When an In atom (with a share of the trapped electrons; neighbours O at 2.08, 2.26, 2.28, 2.37 and 2.38 Å; nearest metal Ga at 2.72 Å; 1.91 Å from the defect) at an O vacancy (charge 0; the missing O was bonded to 2 In and 2 Ga; nearest metals Ga at 1.8 Å, In at 1.9 Å, Ga at 2.4 Å, In at 2.6 Å and Ga at 3.4 Å) in amorphous InGaZnO4 of low density (5.53 g/cm³) is calculated with HSE06 on r2SCAN geometries (remark: such values missed their lab check, which had only other elements; a learned potential made the glass; the sign means little, as η is near 1), the ¹¹⁵In quadrupolar coupling constant C_Q is 196 MHz and the η_Q is 0.91. We ran r2SCAN on an In atom (bonded to 5 O; 2.28 Å from the defect) at an O vacancy (charge 0; the missing O was bonded to 2 In, 1 Ga and 1 Zn; nearest metals Zn at 1.4 Å, In at 1.8 Å, In at 2.3 Å, Ga at 2.7 Å and Ga at 3.8 Å) in amorphous mixed oxide of indium, gallium and zinc in the atomic proportions 2:3:1 (remark: such values missed their lab check, which had only other elements; a learned potential made the glass) and found that its ¹¹⁵In quadrupolar coupling constant C_Q is 208 MHz and its η_Q is 0.77. We ran HSE06 on r2SCAN geometries on an In atom (bonded to 6 O at 2.10 to 2.30 Å) (the higher in coupling of 2 such) in amorphous indium-zinc oxide (2:1 In:Zn) (quenched structure 3, no defects) (remark: such values missed their lab check, which had only other elements; a learned potential made the glass) and found that its ¹¹⁵In quadrupolar coupling constant C_Q is 173 MHz. When an In atom (bonded to 6 O; 3.91 Å from the defect) at interstitial H (charge +1; as a hydroxyl; nearest metals Zn at 2.5 Å, In at 2.6 Å, Zn at 2.7 Å, Ga at 2.9 Å and Zn at 2.9 Å) in amorphous In-Ga-Zn oxide (In:Ga:Zn = 2:1:1) is calculated with HSE06 on r2SCAN geometries (remark: such values missed their lab check, which had only other elements; a learned potential made the glass; includes a lasting rearrangement of the glass), the ¹¹⁵In quadrupolar coupling constant C_Q is -321 MHz.